Calculated properties

Hf3BC2 (I4/mmm) was studied in DFT (PBE), where its V/N equals 13.0 Å^3/atom. Within PBE+U, Gd2CoC4 (Ibam) is found to have a V/N of 13.5 Å^3/atom. Within SevenNet-0 (machine-learned potential), LaMnCuIr2As12 (P-1) is found to have a V/N of 18.6 Å^3/atom. WRu6 (I4/mmm) was studied in PET-OMat-S (machine-learned potential), where its V/N equals 14.2 Å^3/atom.